First-principles data

With DD-r2SCAN + one-dimensional multiphonon theory with HSE06 coupling, we obtain for oxygen in an interstitial position next to fluorine in an interstitial position (O$_\text{i}$–F$_\text{i}$) in Si (silicon) (spin state with total moment 0 μB for defect charge +1 and 1 μB for defect charge 0) (remark: one charge is never the lowest (negative U); from an extrapolated curve; near or past the s-wave limit, so it only shows fast capture; such values missed their lab check badly, and real capture can be far faster) a direct multiphonon electron capture cross-section at 300 K, charge state +1 of 2.7e-13 cm². Calculations on cobalt incorporated on the silicon sublattice (Co$_\text{Si}$) in 3C-silicon carbide (spin state with total moment 4 μB for defect charge -1 and 3 μB for defect charge -2) with DD-r2SCAN + one-dimensional multiphonon theory with HSE06 coupling (remark: the spin is unsure; other routes probably dominate; such values missed their lab check badly, and real capture can be far faster) yield a direct multiphonon electron capture cross-section at 300 K, charge state -1 of 3.1e-23 cm².